Simulation summary

DFT-PBEsol predicts that the (0 0 1) surface plane of CrB-type calcium monosilicide (9.7 Å film) has a surface energy γ of 0.91 J m-2.
DFT-r2SCAN gives the (0 1 0) surface plane of Mg2Cu (#70) (8.9 Å film) a surface energy γ of 1.10 J m-2.
non-SCC DFTB+LJ (tight binding) gives the (11-20) surface of w-BN (P63mc) (6.4 Å film) a surface energy γ of 1.50 J m-2.
PET-OMAD-S (machine-learned potential) predicts that the (1 1 1) surface plane of L12 Cu3Au (4.4 Å film) has a surface energy γ of 1.38 J m-2.